First-principles data

PtCoSi4 (R-3m)
functional: PET-OMat-S (machine-learned potential)
C44: 46.96 GPa
ν_VRH: 0.368
longitudinal wave velocity of the polycrystalline aggregate: 5.685 km s⁻¹
vt (polycrystal): 2.601 km s⁻¹
Debye temperature derived from elastic moduli: 358.1 K

MgLu2Ga (Fm-3m, cubic), lattice fixed to that of MgLu2Al
functional: PBEsol
C44: 59.53 GPa
ν_VRH: 0.263

Cr3MnGaSn (P4mm)
functional: PET-OMat-S (machine-learned potential)
C44: 68.14 GPa

Y4InN5 (R-3m, rhombohedral)
functional: PET-OMat-S (machine-learned potential)
C44: 86.54 GPa

Ru (Fm-3m)
functional: r2SCAN
C44: 268.6 GPa
ν_VRH: 0.247
longitudinal wave velocity of the polycrystalline aggregate: 6.997 km s⁻¹
vt (polycrystal): 4.056 km s⁻¹
Debye temperature derived from elastic moduli: 562.0 K
experiment: Ru (hcp, P63/mmc): Poisson's ratio 0.25 (298 K, annealed), longitudinal speed of sound 6530 m/s, or 6.53 km/s (293 K), transverse speed of sound 3740 m/s; Ru (hexagonal, P63/mmc): Debye temperature 600 K

CdZn2S3 (P3m1, trigonal)
functional: Stillinger-Weber (force field)
C44: 28.16 GPa

Mg2AsCl (R3m, rhombohedral)
functional: PBE
remark: doubtful
C44: 9.11 GPa
ν_VRH: 0.380
longitudinal wave velocity of the polycrystalline aggregate: 3.846 km s⁻¹
vt (polycrystal): 1.692 km s⁻¹
Debye temperature derived from elastic moduli: 188.8 K

bcc Sr
functional: WC
C44: 16.93 GPa
ν_VRH: 0.253
experiment: Sr (fcc, Fm-3m): Poisson's ratio 0.28 (polycrystal, derived from measured elastic moduli)